We ran DD-RSH-CAM on Zn on B's site in zinc-blende BP in F-43m (remark: a charge may not be stable; this method missed its lab check on levels) and found that its zero phonon line (electron capture at charge 0) is 1.40 eV. We ran optB88-vdW//rev-vdW-DF2 on EtCp adsorbed on Ni-terminated δ-Ni2Si(100) (axes b < a < c) (remark: the same calculation in rev-vdW-DF2 missed its lab check) and found that its formation energy (against CH4(g) and H2(g)) is 5.40 eV. When an O atom (bonded to 3 Ga at 1.78 to 1.96 Å) in a-InGaZnO₄ model prepared by cooling at 270 K/ps (quenched structure 7, no defects) is calculated with HSE06 on r2SCAN geometries (remark: such values missed their lab check; a learned potential made the glass), the quadrupole coupling C_Q of ¹⁷O is 4.92 MHz. We ran optB88-vdW//r2SCAN+rVV10 on the reaction BuSH → SBu* + H* (by S-H scission, on the surface's metal atoms; BuSH = butanethiol) on ruthenium (0001) surface with an ordered (2×2) oxygen adlayer in hcp hollows at 1/4 monolayer coverage (A = 1.01 nm² per cell) (remark: r2SCAN+rVV10 missed its lab check on barriers) and found that its activation barrier (from the adsorbed state) is 0.64 eV and its transition-state energy (relative to the separated reactants) is -1.11 eV. We ran rev-vdW-DF2 on atomic Si adsorbed on Al-terminated θ-CuAl2(001) and found that its net Bader charge on the adsorbate is -1.31 e, its work function change on adsorption (one adsorbate per 1.46 nm²) is 0.15 eV and its highest harmonic wavenumber of the adsorbate is 253 cm-1. When an ordered monolayer of the sulfonic acid C12H26O3S (R-SO3H → RSO3* + H*, R = dodecyl, H* on a surface anion) on bare monoclinic ZrO2(-111) is calculated with optB88-vdW on rev-vdW-DF2 geometries (remark: not checked against measurements; a small difference, which magnifies errors), the reaction energy per added molecule (on going from 2.25 to 4.51 per nm², negative if favourable) is -2.9 eV. When dissociative electron ionisation of an isolated AlH₂(NiPr₂) molecule into AlH₂⁺, neutral NiPr₂ and 2 outgoing electrons is calculated with PBE0-D3(BJ)//ωB97X-D3(BJ) (remark: not checked against measurements), the thermochemical threshold energy at 0 K is 10.98 eV. We ran r2SCAN on a freestanding 0.89 nm (111) film of iridium (Ir) in Fm3̄m, No. 225 (thickness of 4 atomic planes) (remark: not checked against measurements) and found that its excess energy over the bulk crystal (0 K) is 0.495 eV/atom and its excess energy per nominal surface area (0 K) is 2.47 J/m². When the gas-phase reaction ZnH(CF3) → Zn + CHF3 is calculated with CCSD(T)//PBE0-D3(BJ) (remark: not checked against measurements), the activation enthalpy at 298 K (one step) is 314.0 kJ/mol. We ran LAK on r2SCAN geometries on a Zn atom (bonded to 4 O; 3.81 Å from the defect) at an O vacancy holding one H (charge +1; as H on metal; the missing O was bonded to 1 Ga and 3 Zn; nearest metals Zn at 1.5 Å, Zn at 2.1 Å, Zn at 2.1 Å, Ga at 2.4 Å and Zn at 3.4 Å) in amorphous GaZnO_x (Ga/Zn = 1/5) (remark: such values missed their lab check; a learned potential made the glass) and found that its quadrupole coupling C_Q of ⁶⁷Zn is 24.5 MHz. When the gas-phase reaction CuCl → Cu + Cl is calculated with PBE0-D3(BJ), the reaction enthalpy at 298 K is 357.9 kJ/mol and the reaction entropy at 298 K and 1 bar is 94 J/(mol K). We ran RPBE//r2SCAN+rVV10 on an inhibitor layer of FC6H4NH2 (bound by FC6H4NH2 → C6H5NF* + ½ H2) on clean (110) surface of molybdenum (A = 1.54 nm² per cell) (remark: r2SCAN+rVV10 missed its lab check on layers' densities and losses) and found that its reaction energy per added molecule (from 0 to 0.7 per nm²) is -0.95 eV, its reaction energy per added molecule (from 0.7 to 1.3 per nm²) is -0.71 eV and its reaction energy per added molecule (from 1.3 to 2 per nm²) is -0.56 eV. We ran r2SCAN + a Boltzmann size-effect model on Cu₂As in P4/nmm, No. 129 ((111)-oriented single crystal, current in the (111) plane at 90° to [11̄0], completely diffuse boundary scattering at the surfaces) (remark: not checked against measurements; its bulk resistivity comes from a calculation that missed its lab check) and found that its thin-film resistivity at 295 K (5 nm thick) is 28.6 μΩ cm, its thin-film resistivity at 295 K (10 nm thick) is 22.7 μΩ cm and its thin-film resistivity at 295 K (20 nm thick) is 19.5 μΩ cm. When Ru migration by the interstitial mechanism in HfN in Fm-3m is calculated with PBEsol on r2SCAN geometries (remark: not checked against measurements), the energy of the true interstitial above the lowest form, where it takes a host atom's site is 0.00 eV. We ran a collision-limit estimate on r2SCAN-D4//PBE0-D3(BJ) on the gas-phase reaction Ti(C5Me5)(OMe)3 → Ti(C5Me5)(OMe)2 + OMe (remark: not checked against measurements) and found that its log10 of an upper bound on the high-pressure rate constant in s⁻¹ (200 °C) is -20.4, its log10 of an upper bound on the high-pressure rate constant in s⁻¹ (300 °C) is -13.5 and its log10 of an upper bound on the high-pressure rate constant in s⁻¹ (400 °C) is -8.6. When the elementary step Ta((CH₃)₃CN)(NH)* → Ta(NH)* + (CH₃)₃CN* over ε-TaN(101̄1) with N termination is calculated with r2SCAN+rVV10//rev-vdW-DF2 (remark: this method puts whole depositions too far uphill), the reaction energy (each species adsorbed separately) is -0.05 eV. We ran optB88-vdW//rev-vdW-DF2 on the reaction Co(Me-amd)2(g) + 4 SiH2I2(g) → CoSi2(s) + 2 CH3NC(CH3)NCH2(g) + 2 SiI4(g) + 5 H2(g) (Me-amd: N,N'-dimethylacetamidinate) (remark: this method missed its lab check, putting depositions too far uphill) and found that its electronic reaction energy is 0.21 eV, its reaction free energy with each gas at 1 bar (200 °C) is -2.04 eV, its reaction free energy with each gas at 1 bar (300 °C) is -2.42 eV and its reaction free energy with each gas at 1 bar (400 °C) is -2.81 eV. We ran r2SCAN on an O atom (bonded to 1 Ga and 2 Zn; 3.28 Å from the defect) at an O vacancy holding one H (charge +1; as H on metal; the missing O was bonded to 2 In and 1 Zn; nearest metals In at 2.0 Å, Zn at 2.1 Å, In at 2.1 Å, Ga at 3.5 Å and In at 3.5 Å) in amorphous In-Ga-Zn oxide (In:Ga:Zn = 4:2:3) (remark: such values missed their lab check; a learned potential made the glass) and found that its quadrupole coupling C_Q of ¹⁷O is 4.48 MHz and its field-gradient asymmetry η is 0.29. When Ti in place of one Si atom 4.5 Å below the Si-terminated hexagonal MoSi2(10-11) surface is calculated with BEEF-vdW on rescaled rev-vdW-DF2 geometries (remark: the same calculation in rev-vdW-DF2 missed its lab check on pure metals), the substitution energy (Ti taken from solid Ti, Si returned to solid Si) is 0.56 eV. We ran PBE0-D3(BJ) on gaseous [BeI2]2 and found that its shortest Be-I distance (centre to ligand) is 2.198 Å, its longest Be-I distance (centre to ligand) is 2.363 Å, its intrinsic atomic orbital charge on the central Be is 1.33 e, its Bader charge on the central Be is 1.60 e and its distance between the two central atoms is 2.902 Å. We ran r2SCAN on an In atom (bonded to 5 O; 2.70 Å from the defect) at interstitial H (charge +1; as a hydroxyl; nearest metals In at 2.4 Å, Ga at 2.6 Å, In at 2.7 Å, In at 2.9 Å and Ga at 3.2 Å) in amorphous InGaO_x (In/Ga = 3/1) (remark: not checked against measurements; a learned potential made the glass; without the cell's charged background, about 0.2 eV higher per unit of positive charge; with the core hole its sign may differ) and found that its initial-state In 1s binding-energy shift (relative to its element's mean in the defect-free film) is 0.47 eV and its initial-state In 1s binding-energy shift (relative to the same atom without the defect) is 0.27 eV. We ran r2SCAN+rVV10 on Al-doped monoclinic Hf₀.₅Zr₀.₅O₂ (P21/c) with Al on 6.25% of cation sites and charge-compensating vacancies on 1.56% of O sites (polar-phase (111) in-plane lattice, ε_∥ = -1%, this phase in its lowest-energy epitaxial orientation, single quasirandom Hf₁₅Zr₁₅Al₂O₆₃ supercell) (remark: not checked against measurements; the monoclinic phase is strongly distorted) and found that its mean static permittivity (at fixed strain) is 26.9, its static permittivity normal to the film (at fixed strain, with its long axis at about 55° to the film's normal, its twofold axis at about 55° to the film's normal and the normal within its acute angle) is 29.2, its mean optical permittivity is 4.64, its lowest principal static permittivity (at fixed strain) is 17.0, its middle principal static permittivity (at fixed strain) is 25.5 and its highest principal static permittivity (at fixed strain) is 38.4. When an O atom (bonded to 1 In, 2 Ga and 1 Zn; 3.29 Å from the defect) at interstitial H (charge -1; as H on metal; nearest metals Zn at 1.6 Å, In at 2.0 Å, In at 3.3 Å, Ga at 3.4 Å and In at 3.6 Å) in amorphous InGaZnO_x (In/Ga/Zn molar ratio 2/2/1) is calculated with HSE06 on r2SCAN geometries (remark: such values missed their lab check; a learned potential made the glass; usually not the lowest form at this charge; includes a lasting rearrangement of the glass), the quadrupole coupling C_Q of ¹⁷O is 3.23 MHz. When Mg/Ti co-doped rocksalt AlN with 8.33% Mg and 8.33% Ti on the cation sites (zero stress, one Al₄₀Mg₄Ti₄N₄₈ special quasirandom structure (SQS)) is calculated with PBEsol (remark: the same calculation in r2SCAN+rVV10 missed its lab check), the energy relative to the wurtzite phase is 106.5 meV per formula unit. When Al/Ni-terminated NiAl(110) with one outermost Al atom replaced by Sb is calculated with rev-vdW-DF2, the height of Sb above the clean surface's top atoms is 0.46 Å, the displacement of Sb from the lattice site is 0.46 Å, the distance from Sb to the nearest Ni is 2.60 Å, the distance from Sb to the nearest Al is 2.98 Å, the Bader charge of Sb is 0.02 e and the largest displacement of a host atom is 0.07 Å. We ran r2SCAN on the N_O–C_O pair in HZO (HfZrO₄) in Pc, No. 7 (polar orthorhombic structure, (001) planes alternately Hf and Zr, total charge -1, occupying the O positions bonded to 2 Hf (d = 2.12–2.24 Å) plus 2 Zr (d = 2.15–2.26 Å) and to 2 Zr (d = 2.04–2.16 Å) plus 1 Hf (d = 2.13 Å)) (remark: such values missed their lab check) and found that its initial-state O 1s binding-energy shift from the perfect crystal (one atom 2.5 Å from the defect's centre, the lower in value of 2 sorts there) is -0.28 eV, its initial-state O 1s binding-energy shift from the perfect crystal (one atom 2.5 Å from the defect's centre, the higher in value of 2 sorts there) is -0.22 eV, its initial-state O 1s binding-energy shift from the perfect crystal (one atom 2.6 Å from the defect's centre) is -0.33 eV, its initial-state O 1s binding-energy shift from the perfect crystal (one atom 3.1 Å from the defect's centre) is -0.24 eV, its initial-state O 1s binding-energy shift from the perfect crystal (one atom 3.3 Å from the defect's centre, the lower in value of 2 sorts there) is -0.18 eV and its initial-state O 1s binding-energy shift from the perfect crystal (one atom 3.3 Å from the defect's centre, the higher in value of 2 sorts there) is 0.07 eV. When the gas-phase reaction [In(NCO)3]2 → 2 In(NCO)3 is calculated with PBE0-D3(BJ) (remark: not checked against measurements), the dissociation enthalpy at 298 K is 167.1 kJ/mol and the reaction entropy at 298 K and 1 bar is 176 J/(mol K). When gaseous V(SiH3)3 (name: tris(silyl)vanadium) is calculated with ωB97M-V//ωB97X-D3(BJ), the V 3d share of the orbital emptied by vertical ionization is 61 %, the Si 3p share of the orbital emptied by vertical ionization is 21 %, the H 1s share of the orbital emptied by vertical ionization is 11 %, the Si 3s share of the orbital emptied by vertical ionization is 6 % and the root-mean-square radius of the orbital emptied by vertical ionization is 1.7 Å. We ran scalar-relativistic ωB97M-V on an isolated pair of neutral S and W atoms (lowest electronic state found, relative to the separate atoms) (remark: not checked against measurements) and found that its interaction energy (0.6 Å apart) is 892.6 eV, its interaction energy (0.7 Å apart) is 527.1 eV and its interaction energy (0.8 Å apart) is 323.4 eV. When a single molybdenum atom on the (100) face of niobium is calculated with r2SCAN+rVV10, the distance to the nearest Nb atom (at its lowest site) is 2.54 Å, the height above the clean surface's outermost atom (at its lowest site) is 1.49 Å, the Bader charge (at its lowest site) is -0.74 e and the magnitude of its Hirshfeld spin moment (at its lowest site) is 0.00 μB. We ran optB88-vdW//rev-vdW-DF2 on the reaction SiH2I* → SiHI* + H* on Si-terminated NbSi2(10-12) (remark: not checked against measurements; a bond is so stretched that an adsorbate may be little more than its pieces) and found that its reaction energy (each species adsorbed separately) is -0.18 eV. We ran HSE06 on N on O's site next to interstitial H in monoclinic HfO2 in P21/c (charge +1, spin 1/2, on the O site with 3 Hf at a mean 2.08 Å, about C1 symmetry, nucleus: O with 3 Hf at 2.05 to 2.14 Å, 2.7 Å from the atom with the most spin) (remark: this charge is never the stable one) and found that its principal ¹⁷O hyperfine value (smallest in size) is -1.18 MHz, its principal ¹⁷O hyperfine value (middle in size) is -1.25 MHz, its principal ¹⁷O hyperfine value (largest in size) is -18.4 MHz and its core-polarization part of the isotropic ¹⁷O hyperfine coupling is 4.64 MHz.